| crystal | space group | case | theory | result |
|---|---|---|---|---|
| CuNiFe4O8 | C2/m | - | r2SCAN+U | occupation n_3d per Cu atom 9.2; VBM-referenced center of mass of the occupied Cu 3d partial DOS -3.61 eV; occupation n_3d per Ni atom 8.2; VBM-referenced center of mass of the occupied Ni 3d partial DOS -2.90 eV; occupation n_3d per Fe atom 5.7; VBM-referenced center of mass of the occupied Fe 3d partial DOS -6.04 eV |
| BaAl2O(BO3)2 | R32 | - | r²SCAN | energy separation between the two highest valence bands 0.00 eV |
| Ni2RhSb | C2/m | 121Sb Mössbauer spectrum | r²SCAN | isomer shift at Sb nuclei (InSb standard) 3.40 mm/s; Mössbauer quadrupole coupling of antimony 1.96 mm/s; main component Vzz of the EFG tensor at Sb -4.47 ×10²¹ V/m² |
| Na3GaP2 | Ibam | - | r²SCAN | calculated minimum direct band gap 1.76 eV |
| Y5CuAu4 | P4/mmm | - | r²SCAN | avg. Bader charge (Y) 1.69 e; avg. Bader charge (Cu) -1.47 e; avg. Bader charge (Au) -1.74 e |
| Ba7BiSb2O2 | I4/mmm | - | r2SCAN+rVV10 | unscreened free-carrier plasma energy ħω_p 1.84 eV; lowest bare plasma energy over all polarisations 1.23 eV; lowest plasmon energy ħω_pl 1.02 eV; width of the transparency window above the plasmon 0.00 eV; opaque-surface solar absorptance α_sol 71 %; visible light transmittance of a 10 nm film 51 % |
| Ca2PdP3 | P21/c | - | HSE | calculated E_gap 0.00 eV |
| ZrTiAu2Ge4 | P4mm | - | r²SCAN | volume per atom 17.4 Å³ per atom |
| CaY2PdO6 | P21/c | - | r²SCAN | energy above the convex hull 62 meV atom⁻¹; crystal binding energy relative to isolated atoms 5.88 eV per atom; theoretical density 5.56 g/cm3 |
| Sr4Ir | Fdd2 | - | r²SCAN | distance between the nearest strontium and iridium atoms 2.87 Å |
| LaPdCuAu | R3m | - | r²SCAN | unscreened free-carrier plasma energy ħω_p 4.19 eV; lowest bare plasma energy over all polarisations 2.86 eV; lowest plasmon energy ħω_pl 9.57 eV; plasmonic quality factor −ε1/ε2 at 633 nm 0.32; opaque-surface solar absorptance α_sol 41 %; visible light transmittance of a 10 nm film 33 % |
| Ca2Cu3ZnAs4 | P-4m2 | - | r²SCAN | real part of the dielectric function at 633 nm 11; ε2 at 633 nm 9.2 |